{"compound": "HgBiS₂", "space_group": "P3m1", "system": "keeping the InBiS₂ lattice", "method": "rev-vdW-DF2", "mean nearest-neighbour distance [angstrom]": 2.718, "mean distance between the mercury site and the 3 closest atoms [angstrom]": 2.758}
{"compound": "MoSTe", "system": "sheet, isotropic in-plane strain of -1.5%", "method": "GGA-PBEsol", "mean nearest-neighbour distance [angstrom]": 2.495, "out-of-plane distance between the outermost atoms [angstrom]": 3.405, "smallest first-neighbour distance of molybdenum [angstrom]": 2.400, "longest Mo bond length in the first coordination shell [angstrom]": 2.686}
{"compound": "GaP", "system": "sheet", "method": "GGA-PBE", "mean nearest-neighbour distance [angstrom]": 2.262, "out-of-plane distance between the outermost atoms [angstrom]": 0.000, "a-axis lattice constant [angstrom]": 3.918, "mean distance between the phosphorus site and the 3 closest atoms [angstrom]": 2.262}
{"compound": "LaScTa₂O₈", "space_group": "P2", "system": "keeping the YScTa₂O₈ lattice", "method": "GGA-PBEsol", "mean nearest-neighbour distance [angstrom]": 1.958, "mean distance between the lanthanum site and the 6 closest atoms [angstrom]": 2.341}
{"compound": "TiNbCo4", "space_group": "Pmma", "system": "+2.4% biaxial strain in the (010) plane, other dimensions held", "method": "GGA-PBEsol", "mean nearest-neighbour distance [angstrom]": 2.485, "smallest first-neighbour distance of niobium [angstrom]": 2.759, "longest Nb bond length in the first coordination shell [angstrom]": 2.946}
{"compound": "Pb3S2Se", "space_group": "C2/m", "system": "+4.5% shear strain between [001] and [010]", "method": "GGA-PBE", "mean nearest-neighbour distance [angstrom]": 3.007, "smallest first-neighbour distance of selenium [angstrom]": 3.064, "longest Se bond length in the first coordination shell [angstrom]": 3.114}
{"compound": "W3MoO12", "space_group": "I4mm", "system": "+2.4% biaxial strain in the (001) plane, other dimensions held", "method": "GGA-PBEsol", "mean nearest-neighbour distance [angstrom]": 1.850, "smallest first-neighbour distance of molybdenum [angstrom]": 1.741, "longest Mo bond length in the first coordination shell [angstrom]": 1.935}
{"compound": "TaNb₂P₃", "space_group": "Cm", "system": "uniaxially strained by -4.5% along [010], zero transverse strain", "method": "GGA-PBEsol", "mean nearest-neighbour distance [angstrom]": 2.475, "smallest first-neighbour distance of niobium [angstrom]": 2.471, "longest Nb bond length in the first coordination shell [angstrom]": 2.495}
{"compound": "CdZnSSe", "space_group": "P3m1", "system": "+1% (0001) biaxial strain, out-of-plane dimension fixed", "method": "GGA-PBE", "mean nearest-neighbour distance [angstrom]": 2.456, "smallest first-neighbour distance of cadmium [angstrom]": 2.566, "longest Cd bond length in the first coordination shell [angstrom]": 2.692}
{"compound": "ordered W₀.₅Mo₀.₅N", "space_group": "Pmm2", "system": "+4.5% [010]/[100] shear strain", "method": "GGA-PBEsol", "mean nearest-neighbour distance [angstrom]": 2.133, "smallest first-neighbour distance of tungsten [angstrom]": 2.133, "longest W bond length in the first coordination shell [angstrom]": 2.217}
{"compound": "Ca₂Y₂CAs₂", "space_group": "P6̄m2", "system": "+1.5% [0001]/[11̄00] shear strain", "method": "GGA-PBEsol", "mean nearest-neighbour distance [angstrom]": 2.651, "smallest first-neighbour distance of calcium [angstrom]": 2.530, "longest Ca bond length in the first coordination shell [angstrom]": 2.530}
{"compound": "ordered Mo₀.₂₅W₀.₇₅Se₂", "system": "sheet, isotropic in-plane strain of +2%", "method": "r²SCAN", "mean nearest-neighbour distance [angstrom]": 2.548, "out-of-plane distance between the outermost atoms [angstrom]": 3.277, "smallest first-neighbour distance of selenium [angstrom]": 2.546, "longest Se bond length in the first coordination shell [angstrom]": 2.554}